Calculated properties

At the DD-PBE0 on HSE06 geometries level, the point defect Fe(Si) in zinc-blende GeSi (space group #216) (ordered alloy, near-C3v defect with charge q = 0 and electron spin S = 2) shows a sum of Fe atomic spin populations of 3.44 electrons, a sum of Ge atomic spin populations of 0.31 electrons and a sum of Si atomic spin populations of 0.25 electrons.
At the rev-vdW-DF2 level, a 6-atom Ti cluster on monolayer WS2 (lowest form found, unreacted with the surface) (remark: the same calculation in r2SCAN+rVV10 missed its lab check; the intact adatom is only metastable; rests on an intact structure that is metastable against reacting with the surface) shows an Eb = [n E_adatom/slab − E_cluster/slab − (n − 1) E_slab]/n of 1.67 eV and a single-atom removal energy, referenced to an isolated adatom on the surface of 2.12 eV.
At the CCSD(T)//ωB97X-D3(BJ) level, the reaction of SiH2Cl2 with PH3 to form PH2SiH2Cl and HCl in the gas phase (remark: the same calculation in ωB97M-V missed its lab check on activation energies) shows an activation enthalpy at 298 K relative to the separated reactants on the singlet surface of 158.6 kJ/mol.
At the ωB97M-V/SMD//B3LYP-D4 level, cleavage of Zr-O in Zr(OH)3-OZr(OH)3 by HOOC-COOH in water, Zr(OH)3-OZr(OH)3 being a cluster model of ZrO2 (3 additional explicit water molecules, 1 M etchant, pathway in which the metal first binds the incoming group) (remark: this method missed its lab check; the metal has fewer neighbors than in many solids, so may react far more easily than its film; the metal may hold too few waters; ωB97M-V's barriers on metals are below measured ones; forms with a further bridge, which can be much lower, were left out) shows a Gibbs free energy barrier at 25 °C (largest rise from the reactants or any preceding minimum, including off-path minima) of 50.4 kJ/mol and a log10 of the per-bond transition state theory rate in s⁻¹ at 25 °C in 1 M etchant of 4.0.
At the LAK on r2SCAN geometries level, an O atom (bonded to 3 Ga; 3.10 Å from the defect) at an O vacancy with one H 2.6 Å away (charge -1; as H on metal; the missing O was bonded to 3 Ga; the metals nearest to the vacant site are Ga at 1.4 Å, Ga at 1.6 Å, Ga at 2.2 Å, Ga at 3.4 Å and Zn at 3.4 Å) in amorphous Ga-Zn oxide (Ga:Zn = 2:1) (remark: such values missed their lab check; a learned potential made the glass; metals trap two of the electrons) shows a ¹⁷O quadrupolar coupling constant C_Q of 5.68 MHz.
At the PBEsol at r2SCAN's lattice level, the V(In)-N(O) associate in monoclinic GaInO4Zn (space group #10) (ordered rows of Ga and Zn, defect charge +1, C1 point symmetry) (remark: the defect has a further local mode, which wasn't calculated) shows an average distance between the defect N atom and 2 neighboring O atoms of 1.375 angstrom.
According to HSE06, the point defect Rh(Ge) in tetragonal GeO2 (total spin moment of 1 μB in the 0 charge state and 0 μB in the -1 charge state) (remark: such energies were too low in their lab check) has a vertical PL energy, conduction band electron captured by the defect at q = 0 of 1.11 eV, a Franck-Condon photoionization energy for electron release from charge -1 of 2.58 eV, a vertical emission energy for recombination of a valence band hole with the defect in charge state -1 of 1.19 eV and a vertical valence-band-to-defect transition energy, initial charge 0 of 2.66 eV.
At the HSE06 level, an O atom (bonded to 1 O at 1.45 Å and 2 Hf at 2.23 to 2.31 Å; 2.8 Å from the defect's centre; 1.6 Å into the monoclinic HfO2 from the interface) at an O vacancy with 2 Al in place of 2 Hf beside it (charge +2; 1.2 Å into the monoclinic HfO2 from the interface) in a stack of m-phase HfO2(001) on an amorphous SiO2 layer (remark: one small model of the interface; atoms move off their sites) shows an oxygen partial atomic charge (IAO scheme, ground state) of -0.42 e.
According to binary-encounter-Bethe (BEB) theory on G0W0 levels//ωB97X-D3(BJ), gaseous InMe2(NC4H8) (name: dimethyl(pyrrolidino)indium) (remark: not checked against measurements) has a total EI cross section (8 eV) of 0.0635 Å², a total EI cross section (10 eV) of 0.558 Å², a total EI cross section (12 eV) of 1.55 Å², a total EI cross section (15 eV) of 4.33 Å², a total EI cross section (20 eV) of 9.83 Å² and a total EI cross section (30 eV) of 17.7 Å².
At the LDA on r2SCAN+rVV10 geometries level, an unsupported (100) nanosheet comprising 6 cationic layers of orthorhombic Pca21-HfO2 (polar c direction, nothing adsorbed, each 51 Å² 1×2 cell with 1 O vacancy and 2 In in place of Hf, In in the top cation plane) (remark: not checked against measurements; the doped film is only metastable) shows a doping energy per In atom, bixbyite In2O3 source and m-HfO2 sink of 0.023 eV per In and a dopant-induced shift in the vacuum-level step ΔE_vac (dopant side minus far side) of -0.12 eV.
At the r2SCAN level, Ti interstitial in hydrogenated amorphous silicon carbonitride (a-SiCN:H, 21 at.% H) (in the +1 charge state, mean over the most stable site of each cell) (remark: the glass is a bond-switching model; the guest binds to a flaw of the glass in some cells) shows a Ti Bader charge of 1.72 e and a total spin moment of the cell of 1 Bohr magnetons.
At the optB88-vdW//rev-vdW-DF2 level, a MeCp overlayer on Ir(100) (1.86 nm² surface supercell) (remark: not checked against measurements; a forced packing, past saturation) shows an integral formation energy per adsorbate at 3.2 nm⁻², CH4(g)/H2(g) references of 4.37 eV.